Compound & Case & Method & Remark & Result \\
\hline
gaseous [TiH4]2 & - & PBE0-D3(BJ) & - & dipole moment 4.28 D; HOMO energy -7.96 eV; calculated HOMO-LUMO gap 4.56 eV; zero-point energy 140.0 kJ/mol; standard entropy at 298 K 316 J/(mol K); harmonic wavenumber of the strongest infrared band 1601 cm-1 \\
gaseous nBuSH & name: 1-butanethiol & ωB97M-V without VV10//ωB97X-D3(BJ) & - & dipole moment 1.51 D \\
isolated neutral Se–Y atom pair & positive sign corresponds to δ+ on Y, lowest electronic state obtained & scalar-relativistic r²SCAN & - & dipole moment (0.7 Å apart) 2.36 D; dipole moment (0.8 Å apart) 2.43 D; dipole moment (0.9 Å apart) 2.33 D; dipole moment (1 Å apart) -0.03 D; dipole moment (1.1 Å apart) 0.43 D; dipole moment (1.2 Å apart) 0.78 D \\
isolated neutral Ne–Ca atom pair & positive sign corresponds to δ+ on Ca, lowest electronic state obtained & scalar-relativistic r²SCAN & - & dipole moment (2.6 Å apart) -1.61 D; dipole moment (2.8 Å apart) -1.35 D; dipole moment (3 Å apart) -1.09 D; dipole moment (3.25 Å apart) -0.78 D; dipole moment (3.5 Å apart) -0.52 D \\
gaseous ZnMe(StBu) & name: (tert-butanethiolato)(methyl)zinc & ωB97M-V without VV10//ωB97X-D3(BJ) & - & dipole moment 1.62 D \\
gaseous Zn(SiMe3)2 & - & PBE0-D3(BJ) & - & dipole moment 0.00 D; HOMO energy -5.70 eV; calculated HOMO-LUMO gap 4.65 eV; zero-point energy 583.2 kJ/mol; standard entropy at 298 K 553 J/(mol K); harmonic wavenumber of the strongest infrared band 852 cm-1 \\
gaseous ICN & name: cyanogen iodide & ωB97M-V without VV10//ωB97X-D3(BJ) & - & dipole moment 3.74 D \\
gaseous Zr(OMe)4(NH2Me) & - & PBE0-D3(BJ) & - & dipole moment 2.03 D; HOMO energy -7.08 eV; calculated HOMO-LUMO gap 6.74 eV; zero-point energy 608.7 kJ/mol; standard entropy at 298 K 626 J/(mol K); harmonic wavenumber of the strongest infrared band 1212 cm-1 \\
gaseous HfCpBr & name: bromo(cyclopentadienyl)hafnium & ωB97M-V without VV10//ωB97X-D3(BJ) & a ground state's spin is unsure; spin-contaminated & dipole moment 3.60 D \\
gaseous InMe2(OSiMe3) & name: dimethyl(trimethylsiloxo)indium & ωB97M-V without VV10//ωB97X-D3(BJ) & - & dipole moment 2.53 D \\
gaseous Ti(NMe2)4(OMe2) & - & PBE0-D3(BJ) & - & dipole moment 1.08 D; HOMO energy -5.81 eV; calculated HOMO-LUMO gap 5.32 eV; zero-point energy 1069.0 kJ/mol; standard entropy at 298 K 729 J/(mol K); harmonic wavenumber of the strongest infrared band 991 cm-1 \\
gaseous Te(NEt2)2 & - & PBE0-D3(BJ) & - & dipole moment 1.24 D; HOMO energy -5.82 eV; calculated HOMO-LUMO gap 5.32 eV; zero-point energy 728.3 kJ/mol; standard entropy at 298 K 523 J/(mol K); harmonic wavenumber of the strongest infrared band 3128 cm-1 \\
gaseous SeMe(nPr) & - & PBE0-D3(BJ) & - & dipole moment 1.57 D; HOMO energy -5.98 eV; calculated HOMO-LUMO gap 5.75 eV; zero-point energy 345.8 kJ/mol; standard entropy at 298 K 367 J/(mol K); harmonic wavenumber of the strongest infrared band 3119 cm-1 \\
gaseous IrCp(C2H4) & name: (cyclopentadienyl)(ethylene)iridium & ωB97M-V without VV10//ωB97X-D3(BJ) & - & dipole moment 1.58 D \\
gaseous Cu(nacnac)(C2Me2) & C2Me2: 2-butyne, nacnac: N,N'-dimethyl-2,4-pentanediiminato & PBE0-D3(BJ) & - & dipole moment 1.31 D; HOMO energy -4.91 eV; calculated HOMO-LUMO gap 4.67 eV; zero-point energy 737.8 kJ/mol; standard entropy at 298 K 554 J/(mol K); harmonic wavenumber of the strongest infrared band 1550 cm-1 \\
gaseous ZrClBr3 & name: tribromochlorozirconium & ωB97M-V without VV10//ωB97X-D3(BJ) & - & dipole moment 0.09 D \\